Calculated properties

crystal & symmetry & system & functional & remark & result \\
\hline
gallium zinc oxide (amorphous, 1 Ga per 5 Zn) & - & nearest metal to an H on metal at an O vacancy holding one H (charge +1) & HSE06 ΔSCF on r2SCAN geometries & not checked against measurements; a learned potential made the glass; some sites include a lasting rearrangement of the glass & scatter (1σ) of the core-level Ga 2p binding-energy shift (over 10 sites where that is Ga) 0.34 eV; scatter (1σ) of the core-level Zn 2p binding-energy shift (over 12 sites where that is Zn) 0.28 eV \\
gas-phase insertion Pt(CH3)3Cp + SiHCl → Pt(SiHClCH3)(CH3)2Cp & - & - & ωB97X-D3(BJ) & - & reaction entropy at 298 K and 1 bar -188.3 J/(mol K); zero-point contribution to the reaction enthalpy 11.6 kJ/mol \\
a free-standing (011) film of 8 cation layers cut from non-polar orthorhombic (Pbcn) Hf0.5Zr0.5O2 & - & indexed on a 4.9 × 5.7 × 5.2 Å cell, Hf and Zr in alternate planes, with 2 H2O taken up on each face per 38 Å² cell & r2SCAN+rVV10 & not checked against measurements; it may have no barrier to the lower form; only metastable & surface stress along the cell's 4.95 Å edge (positive if tensile) -1.27 N/m; surface stress perpendicular to the cell's 4.95 Å edge (positive if tensile) 1.71 N/m; magnitude of the shear surface stress along the cell's 4.95 Å edge 0.12 N/m \\
indium zinc oxide (amorphous, 2 In per 1 Zn) & - & Zn atom (bonded to 5 O; to 4 O without the defect; 3.90 Å from the defect) at an O vacancy (charge +2; the missing O was bonded to 4 In; nearest metals In at 2.4 Å, In at 2.4 Å, In at 2.7 Å, In at 2.9 Å and Zn at 3.6 Å) & HSE06 on r2SCAN geometries & such values missed their lab check; a learned potential made the glass & quadrupole coupling C_Q of ⁶⁷Zn -27.2 MHz \\
Al(CH3)3 adsorbed on Al-terminated RuAl(100) precovered with 3.1 (Cp) per nm² & - & 1.61 nm² cell & rev-vdW-DF2 & this method missed its lab check on clean surfaces & adsorption energy (negative if bound) -0.66 eV \\
alpha-SnO & P4/nmm, tetragonal & point defect Si_i & DD-RSH-CAM & - & distance from the Si atom to its nearest neighbour, O (charge +2) 1.73 Å \\
c-In2O3 & - & nearest-neighbor H_i–Mo_In pair, on the In site with 6 O neighbours at a mean 2.19 Å, net spin 1 μB at charge +3 and 2 μB at charge +2 & DFT-r2SCAN & the pair isn't bound at some charges; the host also self-traps holes; such energies were too low in their lab check & vertical emission energy if radiative (hole capture at charge +2) 0.50 eV \\
RuSi & Pm-3m & in biaxial tension in (110), equal strains in the plane, free along its normal & DFT-r2SCAN & run without spin, though a magnetic state lies lower at the highest stress; past the first instability in r2SCAN & mean in-plane true stress (at 6% biaxial strain) 19.5 GPa; mean in-plane true stress (at 8% biaxial strain) 22.8 GPa; mean in-plane true stress (at 10% biaxial strain) 24.7 GPa; mean in-plane true stress (at 12% biaxial strain) 25.5 GPa; mean in-plane true stress (at 14% biaxial strain) 24.9 GPa \\
monoclinic HfO2 & P2_1/c, monoclinic & nearest-neighbor F_O–Ca_Hf pair, charge 0, spin 1/2, on the O site with 3 Hf at a mean 2.08 Å, about C1 symmetry, nucleus: Hf with 7 O at 2.02 to 2.34 Å, 2.04 Å from the atom with the most spin & PBEsol on HSE06 geometries & this charge is never the stable one & net spin on the atom (in its Voronoi cell) -0.011 electrons \\
pristine tantalum (110) substrate & - & C atom (in C8H13Pt; bonded to 3 H and Pt) of reacted Pt(MeCp)Me3 (split into C8H13Pt (on Ta) and CH3 (on Ta)), coverage 0.81 per nm² & RPBE ΔSCF on r2SCAN+rVV10 geometries & not checked against measurements; other products may be lower & core-level C 1s binding-energy shift (relative to C bonded to 3 H and Pt in gaseous Pt(MeCp)Me3, after adding the adsorbate-free surface's work function) -1.23 eV \\
wurtzite AlN & P63mc & C on N's site next to O on N's site, charge -1, spin 1/2, about Cs symmetry, nucleus: N with 4 Al at 1.87 to 1.90 Å, 1.9 Å from the atom with the most spin, mean of 2 alike & DFT-HSE06 & this charge is never the stable one & isotropic ¹⁴N hyperfine coupling a 30.0 MHz; axial ¹⁴N hyperfine coupling b (A∥ = a + 2b) 1.92 MHz; net spin on the atom (in its Voronoi cell) 0.052 electrons; net s spin on the atom (in its PAW sphere) 0.010 electrons; net p spin on the atom (in its PAW sphere) 0.023 electrons \\
indium zinc oxide (amorphous, 1 In per 2 Zn) & - & Zn atom (bonded to 4 O; 3.38 Å from the defect) at interstitial H (charge -1; as a hydroxyl; nearest metals Zn at 2.5 Å, Zn at 2.7 Å, In at 2.8 Å, Zn at 2.8 Å and In at 3.1 Å) & HSE06 on r2SCAN geometries & such values missed their lab check; a learned potential made the glass; it may ionize in a larger cell; metals trap two of the electrons, and in HSE06 such forms are almost never as stable as charge +1; includes a lasting rearrangement of the glass & quadrupole coupling C_Q of ⁶⁷Zn 28.5 MHz \\
α-AlF3(01-12) at the pentacoordinated surface site & - & ligand transfer F* + SiCl4 → Cl* + SiFCl3, which hands Cl to a top Al atom (originally bonded to 5 F), 1.92 nm² cell & r2SCAN+rVV10 & not checked against measurements; the ligand ends on another atom & reaction energy (from the most strongly bound state found to the separated products) 1.18 eV \\
SiO2 on Si(001) (model 3) & - & O atom (bonded to 2 Si at 1.62 to 1.63 Å with an angle of 146°; 2.3 Å from the defect's centre; 4.5 Å into the amorphous SiO2 from the interface) at an O vacancy (charge 0; 5.6 Å into the amorphous SiO2 from the interface) in a stack & DFT-HSE06 & one small model of the interface & intrinsic-atomic-orbital (IAO) charge of O (ground state) -0.93 e \\
planar-constrained hexagonal h-AlN with 4.17% of the cations replaced by Sr and 4.17% by Ti & - & stress-free, one quasi-random Al44Sr2Ti2N48 cell & HSE06 on r2SCAN+rVV10 geometries & this method missed its lab check & theoretical band gap (counting any defect levels) 2.77 eV \\
subsurface P migration toward the (111) surface of Rh & - & 1.8 P atoms/nm², from its most stable site 2.15 to 4.3 Å deep to that on the surface & BEEF-vdW + harmonic transition-state theory on rescaled rev-vdW-DF2 geometries and vibrations & not checked against measurements; the saddle leads to a state with a displaced host atom & log10 of the rate constant in s⁻¹ (200 °C) 5.4; log10 of the rate constant in s⁻¹ (300 °C) 6.8; log10 of the rate constant in s⁻¹ (400 °C) 7.7 \\
regular O atom near the interface of Al2O3 on cation-terminated In0.5Ga0.5As(001) & - & 1.5 Å into the amorphous Al2O3 from interface 2, the lower cation-terminated (001) face of In0.5Ga0.5As against Al2O3, total charge +1, reaction: H in a bond of the channel → H on the interface's O & HISS + transition-state theory with a kT/h prefactor & one path at one site in one model; the bonds that change differ from those named; not checked against measurements & log10 of the zero-point-corrected forward rate per second (at 125 °C) -1.0; log10 of the zero-point-corrected forward rate per second (at 400 °C) 4.9 \\
a-SiO2 of ordinary density, built by bond switching, containing one interstitial Ir atom & - & mean over cells' lowest sites & r2SCAN+rVV10 on r2SCAN geometries & not checked against measurements; the glass is a bond-switching model; inside a band & transition level above valence band (+3/+2) -1.07 eV \\
SiC & P63mc & wurtzite structure, in shear on (0001) along [1-100], other stresses relaxed & DFT-r2SCAN & - & distance between the Si-C neighbours that the load stretches most (at 17.5% shear strain) 1.925 Å; distance between the Si-C neighbours that the load stretches most (at 21% shear strain) 1.940 Å; distance between the Si-C neighbours that the load stretches most (at 24.5% shear strain) 1.958 Å; distance between the Si-C neighbours that the load stretches most (at 28% shear strain) 1.983 Å; distance between the Si-C neighbours that the load stretches most (at 31.5% shear strain) 2.030 Å; distance between the Si-C neighbours that the load stretches most (at 33.2% shear strain) 2.064 Å \\
In0.5Ga0.5As(110) slab, initially bare, with Cl surface coverage of 5.5 atoms per square nanometre & - & removal of one surface atom as InCl(g), 1.46 nm² cell & RPBE//r2SCAN+rVV10 & not checked against measurements; a rebuilt layer, which a real surface needn't reach; an upper bound; the alloy is an ordered stand-in & removal energy (at the easiest site found, with any ligands taken from the surface) 1.08 eV \\
monoclinic ZrO2 & - & point defect Mg_Zr, net spin 0 μB at charge 0 and 1 μB at charge -1 & DD-r2SCAN & one charge is never the lowest (negative U) & mass-weighted displacement ΔQ between the charge states (0/-1) 5.26 amu^½ Å; largest displacement of an atom between the charge states (0/-1) 0.82 Å \\
amorphous Ga-Zn oxide (Ga:Zn = 1:2) & - & O atom (bonded to 1 Ga and 3 Zn; 3.05 Å from the defect) at an O vacancy holding one H (charge -1; as H on metal; the missing O was bonded to 1 Ga and 3 Zn; nearest metals Ga at 1.8 Å, Zn at 2.1 Å, Zn at 2.2 Å, Zn at 2.8 Å and Zn at 3.2 Å) & DFT-r2SCAN & such values missed their lab check; a learned potential made the glass; metals trap two of the electrons, and in HSE06 such forms are almost never as stable as charge +1 & quadrupole coupling C_Q of ¹⁷O -3.07 MHz; field-gradient asymmetry η 0.42 \\
clean alpha-Al2O3 (1-102) & - & etch step (*F)2(*O)(*OH)2AlF → the surface without it + AlF3(g) (AlF3 leaving; once the site has reacted with 3 HF), 1.22 nm² cell & r2SCAN+rVV10 & - & highest occupied level of the slab (before the step, relative to vacuum) -6.79 eV; lowest unoccupied level of the slab (before the step, relative to vacuum) -1.97 eV \\
(0001) face of β-Si3N4 bearing 6.0 NH2 and 6.0 NH per 100 Å² & - & reaction N-SiH(NH2)(NMe2)* + NH3 → N-SiH(NH2)2* + HNMe2 (co-reactant's ligand exchange; following N-H* + SiH(NMe2)3 → N-SiH(NMe2)2* + HNMe2 and then N-SiH(NMe2)2* + NH3 → N-SiH(NH2)(NMe2)* + HNMe2; the grafted Si is bonded to one NH of the surface), 1.50 nm² cell & HSE06-D3(BJ)//r2SCAN+rVV10 with a CCSD(T) cluster correction & not checked against measurements & adsorption energy before reaction (negative if bound) -0.34 eV; reaction energy (from the separated reactants to the separated products) 0.17 eV; reaction energy (from the separated reactants to the adsorbed products, before desorption) -0.21 eV; desorption energy of the gaseous product 0.37 eV \\
initially adsorbate-free GaAs(110) slab with Cl added at an areal density of 5.9 nm⁻² & - & recoil ejection of GaCl from the surface, kick along the outward normal to the group GaCl as a whole, which has 2 Ga-As and 1 Ga-Cl bonds to the surface and whose Ga lies 1.95 Å below the highest atom, 1.35 nm² cell at 0 K, one trajectory after a recoil of 4.296 eV & r2SCAN molecular dynamics & - & kinetic energy of the GaCl along the normal (at 21.09 fs) 3.61 eV; kinetic energy of the GaCl along the normal (at 42.07 fs) 2.43 eV; kinetic energy of the GaCl along the normal (at 66.58 fs) 1.40 eV; kinetic energy of the GaCl along the normal (at 102.31 fs) 0.75 eV; kinetic energy of the GaCl along the normal (at 151.43 fs) 0.53 eV; kinetic energy of the GaCl along the normal (at 205.01 fs) 0.46 eV \\
shorted capacitor of polar (Pca21) Hf0.5Zr0.5O2 (001) on Ti-ended TiN(111) and under Ta(110) & - & 8 cation planes thick, ordered alloy, rock-salt TiN and bcc Ta strained to fit the film, abrupt single-domain model, polarization counted from cubic fluorite, at the bottom electrode & PBEsol with a finer k-mesh on r2SCAN+rVV10 geometries & the same calculation in r2SCAN+rVV10 missed its lab check; includes any change in the interface's bonding & change in the electron barrier on polarization switching (pointing away from the electrode minus toward it) 0.50 eV \\
single Ga atom adsorbed on clean MgO(100) & - & - & transition-state theory on PBEsol with r2SCAN+rVV10's prefactor & the same calculation in r2SCAN+rVV10 missed its lab check on barriers; only a scale, as the barrier is under 3 kT & rate per path of hopping in the easiest direction (25 °C) 8.7e+10 s⁻¹; rate per path of hopping in the easiest direction (100 °C) 1.5e+11 s⁻¹; rate per path of hopping in the easiest direction (250 °C) 2.9e+11 s⁻¹; rate per path of hopping in the easiest direction (400 °C) 4.1e+11 s⁻¹ \\
polar o-ZrO2 co-doped on the cation sublattice with Si (3.12%) and Ti (3.12%) & - & stress-free, one quasi-random Zr30SiTiO64 cell, uniform polarization reversal with the polar and spacer layers swapping roles & HSE06 on r2SCAN+rVV10 geometries & not checked against measurements; the polar phase is strongly distorted; the path passes a structure below both polar states & switching barrier 2.1 meV per formula unit \\
cubic C & Fd-3m, cubic & nearest-neighbor Sn_C–N_C pair, in its lowest form at each charge & DD-r2SCAN & - & transition level above valence band (0/-1) 4.01 eV; pressure coefficient of the transition level's height above the valence band (0/-1) 3 meV/GPa; pressure coefficient of the transition level's depth below the conduction band (0/-1) 2 meV/GPa \\
a-Hf2Si2O5N2 & - & one H2O molecule, at one cell's bottleneck, in a ring of 3 Hf, 2 Si, 1 N and 4 O atoms, centred 1.84 Å from the nearest atom of the undisturbed glass, closest contact H to O 1.45 Å & r2SCAN on r2SCAN+rVV10 geometries & not checked against measurements; a learned potential made the glass; for the intact gas, which may also react with the glass & barrier to permeation (highest point of the easiest path through the glass, relative to the free gas) 1.67 eV; barrier to diffusion (highest point of the easiest path through the glass, relative to the lowest site) 2.76 eV \\
amorphous In-Ga-Zn oxide (In:Ga:Zn = 1:1:4) & - & O atom (neighbours Ga at 1.90 Å (which has 4 O), Ga at 1.93 Å (4 O), Zn at 2.04 Å (4 O), In at 2.33 Å (5 O); 3.16 Å from the defect) at an O vacancy (charge 0; the missing O was bonded to 2 In and 2 Zn; nearest metals In at 1.5 Å, Zn at 1.8 Å, Zn at 2.2 Å, Ga at 3.0 Å and In at 3.1 Å), 1 eV broadening, energy scale calibrated to ZnO's measured peak & r2SCAN with half a core hole & such values missed their lab check; a learned potential made the glass & onset of the O K-edge absorption (where the cross-section reaches 0.25 Mb) 532.52 eV; centroid of the O K-edge absorption (over 528 to 548 eV) 539.09 eV; peak energy of the O K-edge absorption (1st of 2 peaks) 535.8 eV; peak energy of the O K-edge absorption (2nd of 2 peaks) 540.2 eV \\
a single Rh adatom at an A step (with a square microfacet) of Os(0001) & - & - & transition-state theory on PBEsol with r2SCAN+rVV10's prefactor & the same calculation in r2SCAN+rVV10 missed its lab check on barriers & rate per path of descending the step by a hop (25 °C) 0.18 s⁻¹; rate per path of descending the step by a hop (100 °C) 81 s⁻¹; rate per path of descending the step by a hop (250 °C) 87000 s⁻¹; rate per path of descending the step by a hop (400 °C) 4.1e+06 s⁻¹ \\